PBEsol predicts that the indium phosphide InP has an a of 5.874 angstrom, a density of 4.779 g/cm3 and a mean distance to the closest neighbouring atom of 2.543 angstrom. When InP (F-43m) is measured, a = 5.869 Å (cubic) and the density is 4.79 g/cm³ (300 K).
PBEsol gives defect chalcopyrite HgGa2S4 (space group I-4) an a of 5.511 angstrom, a c-axis lattice parameter of 10.23 angstrom and a density of 5.005 g/cm3. When it is measured, a = 5.507, c = 10.23 Å (defect chalcopyrite, 298 K) and the density is 5 g/cm³ (defect chalcopyrite).
PBEsol predicts that Al has an a of 4.020 angstrom, a density of 2.759 g/cm3, a mean distance to the closest neighbouring atom of 2.842 angstrom and an average distance from Al to its 12 nearest neighbors of 2.842 angstrom. In the lab, it shows a = 4.04 Å (fcc, 298 K) and a density of 2.7 g/cm³ (cubic, 293 K).
PBEsol gives AlBAs2 (space group R3m) ((0001) biaxial strain, ε = -0.75%) an a of 3.651 angstrom, a c-axis lattice parameter of 18.66 angstrom, a density of 4.340 g/cm3, a mean distance to the closest neighbouring atom of 2.175 angstrom, a minimum first-shell coordination distance d_min of B of 2.072 angstrom and a longest B–X distance (X = first-shell neighbor) of 2.205 angstrom.